Computed values

crystal  space group  case  functional  result
InGa9Sn2  P4/mmm  -  r2SCAN meta-GGA  absorption cross section per unit volume of a small sphere in water from 400 to 700 nm 3.4 μm²/μm³; absorption cross section per unit volume of a small sphere in water from 700 to 1350 nm 0.88 μm²/μm³
Ag₂ScSr  P4/mmm  -  r2SCAN meta-GGA  Sr-4d N(E_F) per eV per Sr atom 1.02; Sc-3d N(E_F) per eV per Sc atom 1.31; Ag-4d N(E_F) per eV per Ag atom 0.063
C₈H₁₀Br₂MnN₄O₂  C2/c  -  r2SCAN+rVV10  electric field gradient V_zz at Mn 0.88 ×10²¹ V/m²; asymmetry parameter of the electric field gradient at Mn 0.41; magnitude of C_Q(Mn) 7.03 MHz; highest zero-field quadrupole resonance frequency of the Mn nuclei 2.04 MHz; electric field gradient V_zz at O -14.8 ×10²¹ V/m²; asymmetry parameter of the electric field gradient at O 0.79
Sc2BrCl3  C2/m  -  r2SCAN+rVV10  total magnetic moment per atom 0.00 Bohr magnetons per atom
RuLa₂BaO₇  P2₁/c  -  r2SCAN meta-GGA  electric field gradient V_zz at Ba 7.90 ×10²¹ V/m²; asymmetry parameter of the electric field gradient at Ba 0.81; magnitude of C_Q(Ba) 45.1 MHz; highest zero-field quadrupole resonance frequency of the Ba nuclei 24.8 MHz; electric field gradient V_zz at Ru -8.34 ×10²¹ V/m²; asymmetry parameter of the electric field gradient at Ru 0.32
K3Sc3MoO8  C2/m  -  r2SCAN+U  calculated direct gap E_g^dir 1.59 eV
ULuO₄  R3̄m  -  HSE06 hybrid DFT  calculated direct gap E_g^dir 2.84 eV
Rh₂Mg₃La₂  C2/m  -  r2SCAN meta-GGA  formation energy per atom -0.52 eV atom⁻¹
Y5RuSb2  Pnma  121Sb Mössbauer spectrum  r2SCAN+rVV10  Sb Mössbauer isomer shift with respect to InSb 1.75 mm/s; Sb Mössbauer quadrupole coupling constant e²qQ 1.78 mm/s; electric field gradient V_zz at Sb 4.07 ×10²¹ V/m²; asymmetry parameter of the electric field gradient at Sb 1
MgPbNa₂F₆  R3  -  r2SCAN meta-GGA  calculated minimum direct band gap with spin-orbit coupling 4.84 eV
AcAgNa₂Cl₆  R3  -  HSE06 hybrid DFT  calculated direct gap E_g^dir 5.30 eV; calculated band gap including spin-orbit coupling 5.11 eV; calculated minimum direct band gap with spin-orbit coupling 5.26 eV
CsTcO4  Pnma  -  HSE06 hybrid DFT  calculated energy band gap 5.09 eV
CrP₃O₉  P6̄c2  -  r2SCAN+U  occupation n_3d per Cr atom 4.0; Cr 3d-band center vs. VBM (occupied states) -2.01 eV; occupation n_3p per P atom 1.1; P 3p-band center vs. VBM (occupied states) -6.55 eV; occupation n_2p per O atom 5.0; O 2p-band center vs. VBM (occupied states) -3.74 eV
Bi₂Ca₄Te  I4̄2d  -  HSE06 hybrid DFT  calculated direct gap E_g^dir 1.74 eV; calculated band gap including spin-orbit coupling 1.19 eV; calculated minimum direct band gap with spin-orbit coupling 1.23 eV
MnSbSe  P2₁/c  -  r2SCAN meta-GGA  Mn-3d N(E_F) per eV per Mn atom 0.11; Sb-5s N(E_F) per eV per Sb atom 0.018; Sb-5p N(E_F) per eV per Sb atom 0.39; Se-4p N(E_F) per eV per Se atom 0.14
Hf5CuZn4  P4/mmm  -  r2SCAN meta-GGA  volume per atom 17.5 Å³ per atom
RuMnSi  Pnma  -  r2SCAN meta-GGA  total magnetic moment per atom 0.00 Bohr magnetons per atom
AuSr  Pnma  -  r2SCAN meta-GGA  average Bader charge of Sr 1.35 e; average Bader charge of Au -1.35 e
Ti₄PTe₅  C2/m  -  r2SCAN meta-GGA  DOS at E_F 0.44 per eV per atom
C₁₅H₁₄O₃  Pc  -  HSE06 hybrid DFT  calculated direct gap E_g^dir 3.05 eV; calculated band gap including spin-orbit coupling 3.03 eV
Zn₃V₄Sc₂C₃  C2/c  -  r2SCAN meta-GGA  DOS at E_F 0.53 per eV per atom
Al₃ZnLa₂  Fmmm  -  r2SCAN meta-GGA  unscreened plasma energy of the conduction electrons 3.12 eV; minimum Drude plasma frequency over polarization directions 3.03 eV; energy of the lowest plasmon mode 12.68 eV; fraction of incident sunlight absorbed by an opaque specimen 46 %; luminous transmittance of a 10 nm thick film 26 %; hyperbolic spectral bandwidth Δ(ħω) 0.00 eV
AlScY₂O₆  P2₁/c  -  r2SCAN meta-GGA  B/G 1.87; speed of sound (longitudinal) 8.10 km/s; transverse sound velocity 4.52 km/s; average sound velocity 5.03 km/s; Debye temperature (Θ_D) 670 K; amorphous limit of the lattice thermal conductivity 1.9 W/(m·K)
UPaAs₄  P4mm  -  r2SCAN meta-GGA  As–As nearest-neighbor distance 2.83 Å; minimum protactinium–arsenic bond distance d_min 2.90 Å; minimum uranium–arsenic bond distance d_min 2.91 Å
AuPtPd  C2/m  -  r2SCAN meta-GGA  DOS at the Fermi level (SOC included) 0.83 per eV per atom
Rh₃Co₃CaAs₄  P6̄m2  -  r2SCAN meta-GGA  minimum rhodium–arsenic bond distance d_min 2.44 Å; minimum cobalt–arsenic bond distance d_min 2.48 Å; minimum calcium–arsenic bond distance d_min 2.99 Å
ZnIr₄Nb₃  P4/mmm  -  r2SCAN meta-GGA  interband ε_2 at 0.5 eV 47; interband ε_2 at 0.75 eV 29; interband ε_2 at 1 eV 16; interband ε_2 at 1.25 eV 11; interband ε_2 at 1.5 eV 12; interband ε_2 at 2 eV 27
Sr3Au2Ge2  C2/m  -  r2SCAN meta-GGA  mean imaginary part of the interband dielectric function from 800 to 2500 nm 17
Pt₂PdSr₂  Immm  -  r2SCAN meta-GGA  magnitude of C_Q(Pd) 112 MHz; highest zero-field quadrupole resonance frequency of the Pd nuclei 30.3 MHz
C₅H₅NICl  P1̄  -  r2SCAN+rVV10 shifted to the HSE06 gap  refractive index n (λ → ∞) 1.89; high-frequency dielectric constant ε_∞ 3.57; n(589 nm) 1.99; Δn(λ → ∞) 0.376; birefringence at 589 nm 0.456; threshold energy for direct absorption of 1 per micrometer 2.54 eV
SnEr₃K₃S₈  R3̄m  -  r2SCAN+rVV10  electric field gradient V_zz at K -2.26 ×10²¹ V/m²; asymmetry parameter of the electric field gradient at K 0.31; magnitude of C_Q(K) 3.29 MHz; highest zero-field quadrupole resonance frequency of the K nuclei 1.67 MHz; electric field gradient V_zz at Sn -0.84 ×10²¹ V/m²; asymmetry parameter of the electric field gradient at Sn 0.00
KCuAm2S4  Cmcm  -  r2SCAN meta-GGA  minimum copper–sulfur bond distance d_min 2.30 Å; minimum americium–sulfur bond distance d_min 2.76 Å; minimum potassium–sulfur bond distance d_min 3.20 Å